[revTPSS] Mo2ReS5Te (Cm) (remark: doubtful: it includes the strain energy of another functional's geometry): alloy formation enthalpy from the Cm parent compounds Mo3S5Te and Re3S5Te = 9.673 meV per atom